DFT results

[r2SCAN+rVV10] TiN (100), bare, reaction [C4H9S]* + GaMe3 → Me* + [C4H9S]GaMe2 (GaMe3 = trimethylgallium) at a full inhibitor layer of butanethiol (bound by BuSH → C4H9S* + ½ H2; 5.6 per nm²), 1.78 nm² cell (remark: not checked against measurements; in the adsorbed product the ligand only bridges to the surface; the reference layer relaxed to a lower form): reaction energy to the adsorbed products, relative to the separated reactants = 1.10 eV
[transition-state theory on r2SCAN+rVV10] pristine Ru(0001), reaction Co(iPr-amd)2 → C16H33CoN4* + H* (by C-H scission; Co(iPr-amd)2 = bis(N,N'-diisopropylacetamidinato)cobalt), 1.57 nm² cell, gas at 10 Pa (remark: this method missed its lab check on sticking probabilities; assumes that the H is carried off; the adsorbed molecule has a nearly broken bond): common logarithm of the net per-site reaction rate in s⁻¹ at 150 °C, competition from other reactions ignored = 4.1, common logarithm of the net per-site reaction rate in s⁻¹ at 250 °C, competition from other reactions ignored = 4.1, common logarithm of the net per-site reaction rate in s⁻¹ at 350 °C, competition from other reactions ignored = 4.1, common logarithm of the net per-site reaction rate in s⁻¹ at 450 °C, competition from other reactions ignored = 4.0
[transition-state theory on rev-vdW-DF2//r2SCAN+rVV10] pristine Co(0001), reaction C4H9S* + H2 → BuSH + H* at a full inhibitor layer of butanethiol (bound by BuSH → C4H9S* + ½ H2; 6.1 per nm²), 1.47 nm² cell, gas at 10 Pa (remark: r2SCAN+rVV10 missed its lab check on layers' densities and losses; a higher saddle may lie on the way; a lower path may exist; the saddle may be that of another motion): common logarithm of the net per-site reaction rate in s⁻¹ at 150 °C, competition from other reactions ignored = -11.1, common logarithm of the net per-site reaction rate in s⁻¹ at 250 °C, competition from other reactions ignored = -8.1, common logarithm of the net per-site reaction rate in s⁻¹ at 350 °C, competition from other reactions ignored = -6.3, common logarithm of the net per-site reaction rate in s⁻¹ at 450 °C, competition from other reactions ignored = -4.9
[transition-state theory on optB88-vdW//r2SCAN+rVV10] amorphous HfO2 with 6.7 OH/nm², reaction O-H* + Si3H8 → O-SiH(SiH3)2* + H2, 1.19 nm² cell, gas at 10 Pa (remark: r2SCAN+rVV10 missed its lab check on sticking probabilities; one patch of a glass that a learned potential made): common logarithm of the net per-site reaction rate in s⁻¹ at 150 °C, competition from other reactions ignored = -4.2, common logarithm of the net per-site reaction rate in s⁻¹ at 250 °C, competition from other reactions ignored = -3.7, common logarithm of the net per-site reaction rate in s⁻¹ at 350 °C, competition from other reactions ignored = -3.4, common logarithm of the net per-site reaction rate in s⁻¹ at 450 °C, competition from other reactions ignored = -3.2
[transition-state theory on ωB97M-V//r2SCAN+rVV10] amorphous SiO2 with 4.1 OH per nm², reaction O-H* + RuCpEt(CO)2 → O-Ru(C5H5)(CO)2* + C2H6 (RuCpEt(CO)2 = dicarbonyl(cyclopentadienyl)(ethyl)ruthenium) at a full inhibitor layer of acetic acid (bound by AcOH + OH* → C2H3O2* + H2O; 3.4 per nm²), 1.45 nm² cell, gas at 10 Pa (remark: not checked against measurements; a higher saddle may lie on the way; a spectator ligand has slipped on or left its metal; an unconfirmed saddle; one patch of a glass that a learned potential made; the slab has a lower form; with estimated vibrations): decadic logarithm of the rate coefficient in s⁻¹ for reaction out of the adsorbed state at 250 °C = -19.4
[transition-state theory on optB88-vdW//r2SCAN+rVV10] bare Ge(100) in the p(2×2) buckled-dimer reconstruction, (tert-butyl)phosphine adsorbed, 1.28 nm² cell (remark: not checked against measurements): Arrhenius activation energy of molecular desorption at 250 °C = 1.23 eV, log10 of the molecular desorption rate constant in s⁻¹ at 150 °C = 2.5, log10 of the molecular desorption rate constant in s⁻¹ at 250 °C = 5.3, log10 of the molecular desorption rate constant in s⁻¹ at 350 °C = 7.2, log10 of the molecular desorption rate constant in s⁻¹ at 450 °C = 8.5
[transition-state theory on optB88-vdW//r2SCAN+rVV10] pristine Cu(111), reaction Ru(tmm)(CO)3 → Ru(tmm)(CO)2* + CO* (Ru(tmm)(CO)3 = tricarbonyl(trimethylenemethane)ruthenium) at a full inhibitor layer of hexafluoroacetylacetone (enol) (bound by Hhfac → C5HO2F6* + ½ H2; 2.7 per nm²), less one molecule per cell,, 1.48 nm² cell, gas at 10 Pa (remark: not checked against measurements; the inhibitors move aside, over an unknown barrier; with estimated vibrations): log10 of the rate constant of the reverse reaction in s⁻¹ at 250 °C = 4.9, log10 of the forward rate per site in s⁻¹ at 250 °C, ignoring the reverse reaction = 1.4
[rev-vdW-DF2//r2SCAN+rVV10] pristine W(110), reaction Hf(OiPr)4 → Hf(OiPr)3* + OiPr* (Hf(OiPr)4 = tetraisopropoxohafnium) at a full inhibitor layer of aniline (bound by aniline → C6H6N* + ½ H2; 2.7 per nm²), 1.48 nm² cell (remark: not checked against measurements): transition-state energy relative to the separated reactants = 0.46 eV, activation barrier relative to the adsorbed state = 1.64 eV, inhibitor-induced shift in transition-state energy (inhibited minus uninhibited surface, each at its best site) = 3.36 eV, reaction energy to the adsorbed products, relative to the separated reactants = -0.34 eV
[transition-state theory on optB88-vdW//r2SCAN+rVV10] Cu2O(100) with 5.6 μ-OH/nm² (a copper native-oxide model) bearing the O-MoF5* product of O-H* + MoF6 → O-MoF5* + HF, reaction MoF5* + H2 → MoHF4* + HF, 1.43 nm² cell, gas at 10 Pa (remark: not checked against measurements; other bonds change too; the precursor's own reaction is doubtful): Arrhenius activation energy for desorption of the gaseous product at 250 °C = 0.73 eV, log10 k_des (k_des in s⁻¹) for the gaseous product at 250 °C = 8.5
[r2SCAN+rVV10] Mo native oxide, modeled as a-MoO3 with 4.1 OH/nm², reaction O-H* + Ru(PhEt)(Et-chd) → O-Ru(Et-chd)(PhEt·H)* (Ru(PhEt)(Et-chd) = (1-ethyl-1,4-cyclohexadiene)(ethylbenzene)ruthenium), 1.46 nm² cell (remark: this method missed its lab check on barriers; a higher saddle may lie on the way; a lower path may exist; one patch of a glass that a learned potential made): activation barrier relative to the adsorbed state = 1.58 eV, transition-state energy relative to the separated reactants = -0.76 eV
[transition-state theory on HSE06-D3(BJ)//r2SCAN+rVV10] Si0.5Ge0.5(100) terminated with OH on the Si atom and H on the Ge atom of every dimer, on alternate sides of the row, reaction Ru(tmm)(CO)3 → Ru(tmm)(CO)2* + CO (Ru(tmm)(CO)3 = tricarbonyl(trimethylenemethane)ruthenium), 1.22 nm² cell, gas at 10 Pa (remark: r2SCAN+rVV10 missed its lab check on sticking probabilities; one random arrangement of the alloy; with estimated vibrations): decadic logarithm of the rate coefficient in s⁻¹ for reaction out of the adsorbed state at 250 °C = -4.0
[transition-state theory on optB88-vdW//r2SCAN+rVV10] OH-terminated hexagonal La2O3(0001) at a coverage of 10.0 OH nm⁻², reaction [C6H6N]* + MoCl5 → Cl* + [C6H6N]MoCl4 at a full inhibitor layer of aniline (bound by aniline + OH* → C6H6N* + H2O; 3.3 per nm²), 1.20 nm² cell, gas at 10 Pa (remark: not checked against measurements; from a constrained structure, not a true saddle; the adsorbed precursor is ionized, so this holds only at about one per cell; the constraint may raise the top; the slab has a lower form; the surface has many forms, and lower ones may exist; with estimated vibrations): Arrhenius activation energy of the reaction from the adsorbed state at 400 °C = 0.34 eV, decadic logarithm of the rate coefficient in s⁻¹ for reaction out of the adsorbed state at 400 °C = 8.6
[RPBE//r2SCAN+rVV10] pristine Mo(110), reaction C4H10N* + H2 → BuNH2 + H* at a full inhibitor layer of butylamine (bound by BuNH2 → C4H10N* + ½ H2; 5.9 per nm²), 1.54 nm² cell (remark: r2SCAN+rVV10 missed its lab check on layers' densities and losses; a barrierless path may exist; a higher saddle may lie on the way): transition-state energy relative to the separated reactants = 0.51 eV, highest energy barrier from a minimum lying on the path itself = 1.43 eV
[transition-state theory on rev-vdW-DF2//r2SCAN+rVV10] amorphous WO3 with 4.1 OH per nm² (a model of tungsten's native oxide), carrying the product of O-H* + Ru(acac)2(CO)2 → O-Ru(acac)(CO)2* + Hacac, reaction Ru(acac)(CO)2* + H2 → RuH(CO)2* + Hacac, 1.46 nm² cell, gas at 10 Pa (remark: not checked against measurements; a lower path may exist; one patch of a glass that a learned potential made; the precursor's own reaction is doubtful): common logarithm of the net per-site reaction rate in s⁻¹ at 150 °C, competition from other reactions ignored = -15.0, common logarithm of the net per-site reaction rate in s⁻¹ at 250 °C, competition from other reactions ignored = -11.7, common logarithm of the net per-site reaction rate in s⁻¹ at 350 °C, competition from other reactions ignored = -9.5, common logarithm of the net per-site reaction rate in s⁻¹ at 450 °C, competition from other reactions ignored = -7.9
[transition-state theory on rev-vdW-DF2//r2SCAN+rVV10] disordered RuO2 layer on Ru(0001), with 3.8 OH per nm² (a model of ruthenium's native oxide), HfCl4 adsorbed on a full inhibitor layer of pyridine (bound by pyridine → pyridine*; 1.9 per nm²), less one molecule per cell,, 1.57 nm² cell (remark: not checked against measurements; a better pose may have been missed; its electronic state is in doubt; one patch of a glass that a learned potential made; with estimated vibrations): Arrhenius activation energy of molecular desorption at 250 °C = 2.22 eV, log10 of the molecular desorption rate constant in s⁻¹ at 150 °C = -7.8, log10 of the molecular desorption rate constant in s⁻¹ at 250 °C = -2.7, log10 of the molecular desorption rate constant in s⁻¹ at 350 °C = 0.7
[HSE06-D3(BJ)//r2SCAN+rVV10] amorphous Al2O3 with 7.2 OH per nm², reaction [C6H6N]* + WOCl4 → Cl* + [C6H6N]WOCl3 at a full inhibitor layer of aniline (bound by aniline + OH* → C6H6N* + H2O; 4.5 per nm²), less one molecule per cell,, 1.11 nm² cell (remark: not checked against measurements; from a constrained structure, not a true saddle; its electronic state is in doubt; one patch of a glass that a learned potential made; the slab has a lower form): activation barrier relative to the adsorbed state = 0.89 eV
[transition-state theory on r2SCAN+rVV10 (no better than guessing on published processes)] bare Ru(0001) surface relative to the GaN(0001) surface with OH on three quarters of its outermost Ga atoms and H2O on the remainder, initial uptake of bis(ethylcyclopentadienyl)ruthenium with no inhibitor, precursor at 10 Pa (remark: this method missed its lab check on sticking probabilities; first steps on ideal surfaces, not a film's selectivity; the slab has a lower form; this approach missed its lab check on selectivity; uptake on GaN may be too low; uptake on Ru(0001) may be too high): decadic logarithm of the uptake rate ratio r(Ru(0001))/r(GaN) at 150 °C = 25.5, decadic logarithm of the uptake rate ratio r(Ru(0001))/r(GaN) at 250 °C = 21.7, decadic logarithm of the uptake rate ratio r(Ru(0001))/r(GaN) at 350 °C = 19.0
[optB88-vdW//r2SCAN+rVV10] OH- and H-passivated Si(100)-(2×1) with one of each on every dimer and the OH groups lined up on a single side of the row, reaction O-H* + MoCl5 → O-MoCl4* + HCl at a full inhibitor layer of (dimethylamino)trimethylsilane (bound by SiMe3(NMe2) + H* → SiC3H9* + C2H7N; 3.4 per nm²), less one molecule per cell,, 1.18 nm² cell (remark: not checked against measurements): reaction energy to the adsorbed products, relative to the separated reactants = -1.12 eV, reaction energy between isolated reactants and isolated products = -0.79 eV
[optB88-vdW//r2SCAN+rVV10] amorphous Si3N4 with 4.3 F and 4.3 NH per nm², reaction Hf(NEtMe)4 → Hf(NEtMe)3* + NEtMe* (opening one of the surface's Si-N bonds; Hf(NEtMe)4 = tetrakis(ethylmethylamido)hafnium), 1.16 nm² cell (remark: not checked against measurements; its edge-sharing tetrahedra may be unusually reactive; one patch of a glass that a learned potential made; the slab has a lower form): reaction energy to the adsorbed products, relative to the separated reactants = -1.77 eV